DFT results

r2SCAN predicts that an O atom (bonded to 1 In and 2 Ga; to 2 In and 2 Ga without the defect; 3.65 Å from the defect) at interstitial H (charge +1; as a hydroxyl; nearest metals Zn at 2.4 Å, In at 2.6 Å, Ga at 2.6 Å, In at 2.8 Å and In at 2.9 Å) in melt-quenched amorphous InGaZnO$_4$ (quench rate 270 K/ps) (remark: such values missed their lab check; a learned potential made the glass) has a ¹⁷O quadrupole coupling C_Q (eQV_zz/h) of 3.64 MHz and a quadrupolar asymmetry parameter η$_Q$ of 0.46.